With optB88-vdW//rev-vdW-DF2, we obtain for AlH(CH₃)₂* → AlH(CH₃)* + CH₃* over RhAl(110) terminated by Al and Rh, CH₂CHCH₂ precoverage 3.0 nm⁻² (lateral cell area: 1.01 nm²) (remark: this method puts whole depositions too far uphill) a ΔE_rxn (species adsorbed separately) of 0.17 eV.

Calculations on the reaction N(CH3)2* → CH3NCH2* + H* on Al/Cu-terminated θ-CuAl2(101) with RPBE//rev-vdW-DF2 (remark: not checked against measurements) yield a ΔE_rxn (species adsorbed separately) of 0.62 eV.

Calculations on the reaction Ru(Me-amd)2(CO)2* → Ru(CH3NC(CH3)NCH2)(Me-amd)(CO)2* + H* on Al/Ru-terminated RuAl(110) (Me-amd: N,N'-dimethylacetamidinate) with optB88-vdW//rev-vdW-DF2 (remark: this method puts whole depositions too far uphill) yield a ΔE_rxn (species adsorbed separately) of -0.60 eV.

With optB88-vdW//rev-vdW-DF2, we obtain for conversion of surface-bound cyclo[C(O)CCHCHCHCH] to cyclo[C(O)CCCHCHCH] by O adatoms, with OH* as co-product, on Ir(100) (remark: not checked against measurements) a ΔE_rxn (species adsorbed separately) of -0.14 eV.

With optB88-vdW//rev-vdW-DF2, we obtain for BH₃* → BH₂* + H* on Mo(321) precovered with 10.8 F/nm² (lateral cell area: 1.11 nm²) (remark: not checked against measurements; the layer rearranges into a higher form than its reference, and a lower one may exist) a ΔE_rxn (species adsorbed separately) of 0.09 eV.

Calculations on the reaction Al-O + CH3OH → Al-OCH3 + H-O of one molecule with one Al-O bond in a-LaAlO₃ (3 typical bonds, averaged) with PBE0-D3(BJ) on r2SCAN+rVV10 geometries (remark: the same calculation in r2SCAN+rVV10 missed its lab check on reaction energies; a learned potential made the glass; the search is unsure in glasses with a metal; many such bonds gave no path; at some sites the attacked bond doesn't fully break) yield a reaction energy ΔE referenced to the isolated molecule and the bare glass, negative if favorable of 1.98 eV.

With r2SCAN+rVV10//rev-vdW-DF2, we obtain for HCOOH* → CHOH* + O* on Ru(0001) precovered with 5.9 Cl/nm² (lateral cell area: 1.02 nm²) (remark: not checked against measurements; an adsorbed state may be short-lived) a ΔE_rxn (species adsorbed separately) of 0.09 eV.

Calculations on the reaction SiH3* → SiH2* + H* on Ru/Si-terminated CsCl-type RuSi(110) precovered with 14.4 Si per nm² (0.97 nm² cell) with RPBE//rev-vdW-DF2 (remark: not checked against measurements; the surface itself rearranges) yield a ΔE_rxn (species adsorbed separately) of 0.13 eV.

Calculations on Rh–hfac bond cleavage on Rh(100) (Rh(hfac)(CO)₂* → Rh(CO)₂* + hfac*) (hfac: hexafluoroacetylacetonate) with optB88-vdW//rev-vdW-DF2 (remark: this method puts whole depositions too far uphill) yield a ΔE_rxn (species adsorbed separately) of 0.10 eV.

With RPBE//rev-vdW-DF2, we obtain for the reaction Al(CH3CH(CH2)CH3)F2* → Al(CH3CH(CH2)CH3)F* + F* on Al-terminated D023-ZrAl3(110) (remark: this method puts whole depositions too far uphill) a ΔE_rxn (species adsorbed separately) of 0.24 eV.

With ωB97M-V//r2SCAN+rVV10, we obtain for the reaction O-H* + O-SnBr3* → (O)2SnBr2* + HBr (later ligand exchange; following O-H* + SnBr4 → O-SnBr3* + HBr; the grafted Sn is bonded to one O of the surface) on OH-terminated amorphous SiO₂ (4.1 OH/nm²) (lateral cell area of 1.45 nm²) (remark: not checked against measurements; one patch of a glass that a learned potential made) an E_rxn to fully separated products of 1.24 eV, a reaction energy to the adsorbed products, before desorption of 0.87 eV and a desorption energy of the gaseous product of 0.37 eV.

Calculations on the reaction B-O + H2S → B-SH + H-O of one molecule with one B-O bond in BPSG (Si₂₈B₆P₄O₇₅ model, Si:B:P = 14:3:2) (3 typical bonds, averaged) with PBE0-D3(BJ) on r2SCAN+rVV10 geometries (remark: the same calculation in r2SCAN+rVV10 missed its lab check on reaction energies; the glass is a bond-switching model; at some sites the attacked bond doesn't fully break) yield a reaction energy ΔE referenced to the isolated molecule and the bare glass, negative if favorable of 0.85 eV.

With RPBE//rev-vdW-DF2, we obtain for the reaction NH3* → NH2* + H* on Al/Co-terminated CoAl(110) precovered with 3.3 I per nm² (0.91 nm² cell) (remark: not checked against measurements) a ΔE_rxn (species adsorbed separately) of -0.33 eV.

With rev-vdW-DF2//r2SCAN+rVV10, we obtain for the reaction GeH4(g) + H* → GeH3* + H2(g) (exchange with a surface group; the molecule's H atom bonds to the surface group's H atom, and the rest of the molecule stays on the surface) at a surface N adatom on H-terminated AlN(0001)-(2×2) with N adatoms (lateral cell area of 1.00 nm²) (remark: not checked against measurements; other bonds change too; the product isn't quite the equation's) a reaction energy with both reactants and products at infinite separation of 2.22 eV and a desorption energy of the gaseous product of 0.09 eV.

Calculations on SiH₃CH₃* dissociating to SiH₂CH₃* + H* on Ni/Si-terminated NiSi(111) at 0.6 iPr-dad/nm² (1.54 nm² cell, iPr-dad: 1,4-diisopropyl-1,4-diazabutadiene) with rev-vdW-DF2 (remark: not checked against measurements; an adsorbed state may be short-lived) yield a ΔE_rxn (species adsorbed separately) of -1.22 eV.

With optB88-vdW//rev-vdW-DF2, we obtain for Si₃H₈* → SiH₃SiH₂SiH₂* + H* on Cl-precovered, Si-terminated CoSi₂(111) (9.0 Cl/nm²) (lateral cell area: 1.12 nm²) (remark: not checked against measurements; the surface itself rearranges; the layer rearranges into a higher form than its reference, and a lower one may exist; may include a further rebuilding of the surface) a ΔE_rxn (species adsorbed separately) of 0.56 eV.